- BeZn₂Se₂Te (space group P3m1), (112̄0)-oriented surface, 6.0 Å thick layer: HSE IP 6.19 eV